DFT results

Al/Ru-terminated RuAl(110) surface with adsorbed Al(CH₃CH(CH₂)CH₃)2Cl
functional: optB88-vdW//rev-vdW-DF2
remark: the same calculation in rev-vdW-DF2 missed its lab check on binding energies
harmonic free energy of adsorption at 10 Pa (200 °C): -1.10 eV
harmonic free energy of adsorption at 10 Pa (300 °C): -0.78 eV
harmonic free energy of adsorption at 10 Pa (400 °C): -0.46 eV

NH₃ adsorbed on the Rh(100) surface
functional: rev-vdW-DF2
remark: this method missed its lab check on binding energies
harmonic free energy of adsorption at 10 Pa (200 °C): -0.07 eV
harmonic free energy of adsorption at 10 Pa (300 °C): 0.14 eV
harmonic free energy of adsorption at 10 Pa (400 °C): 0.35 eV